Calculations on ordered Mg0.25Cd0.75Te (#215) with PBEsol, with the gap widened to HSE06's yield an electronic permittivity with the gap widened to HSE06's of 6.6 and a static permittivity with the gap widened to HSE06's of 9.5.